Simulation summary

rutile germania (No. 136), molybdenum-for-germanium substitution, charge +1, spin 1/2, about D2h symmetry, nucleus: Mo with 6 O at 1.92 to 1.94 Å, part of the defect and with the most spin by r2SCAN on HSE06 geometries (remark: not checked against measurements; the sign means little, as η is near 1) -> quadrupole coupling eQVzz/h of ⁹⁵Mo -6.14 MHz
m-zirconium dioxide, molybdenum-for-zirconium substitution, charge 0, spin 1, about C1 symmetry, nucleus: Mo with 7 O at 2.02 to 2.21 Å, part of the defect and with the most spin by DD-PBE0 on HSE06 geometries (remark: not checked against measurements) -> quadrupole coupling eQVzz/h of ⁹⁵Mo -4.09 MHz